Computed values

At the BEEF-vdW level, InB5P3As3 (Cm) (+4.5% shear strain between [100] and [010]) shows an electronic density of states near the Fermi level (within about 0.4 eV) of 0.123 states/eV per atom, an E(ε) − E(0) of 7.592 meV atom⁻¹ and a τ of 3.619 GPa.
According to r²SCAN+rVV10, C26H12Cl4GaS14 (P21/m) (remark: doubtful: the average over energy may be far from the value at the Fermi level itself, and can even change the other way) has an electronic density of states near the Fermi level (within about 0.4 eV) of 0.054 states/eV per atom.
At the r2SCAN level, TiSiGe (P2/c) (under biaxial strain of -4.5% in the (010) plane) shows an electronic density of states near the Fermi level (within about 0.4 eV) of 0.358 states/eV per atom, an E(ε) − E(0) of 65.37 meV atom⁻¹ and an average in-plane stress (σxx + σyy)/2 (tensile > 0) of -17.14 GPa.
According to HSE06, intermetallic Rh3Ni3Ru2Al8 (P4/mmm) (under biaxial strain of +1% in the (001) plane) has an electronic density of states near the Fermi level (within about 0.4 eV) of 0.245 states/eV per atom, an E(ε) − E(0) of 2.883 meV atom⁻¹ and an average in-plane stress (σxx + σyy)/2 (tensile > 0) of 3.608 GPa.